Task: estimate the r2SCAN on r2SCAN+rVV10 geometries result for a free-standing (011) slab of monoclinic (P21/c) ZrO2 with 16 cation layers (without adsorbed species) (remark: not checked against measurements).
Answer: surface energy (mean of both faces) 1.59 J/m², energy relative to the bulk monoclinic (P21/c) phase 234.7 meV per cation and magnitude of the difference between its faces' vacuum levels 0.00 eV